Simulation summary

DFT (r2SCAN) run on Sr₂Rh₃Si [R3̄m] finished: reflectance at a wavelength of 450 nm = 52 %, reflectance at a wavelength of 550 nm = 59 %, reflectance at a wavelength of 633 nm = 58 %, reflectance at a wavelength of 650 nm = 58 %
r2SCAN+rVV10 run on LaZnSb [P3m1] finished: avg. Bader charge (La) = 1.43 e, avg. Bader charge (Zn) = -0.34 e, avg. Bader charge (Sb) = -1.09 e
DFT (r2SCAN) run on Gd3Mg3Hg2Zn [P-62m] finished: mean Gd Bader volume = 21.2 Å³, mean Mg Bader volume = 9.7 Å³, mean Hg Bader volume = 41.8 Å³, mean Zn Bader volume = 43.0 Å³
DFT (r2SCAN) run on Nb5Si3 [P63/mcm] finished: CIELAB lightness L* = 79, a* (CIELAB colour) = 0.00, b* = 6, C* value in CIELAB color space = 6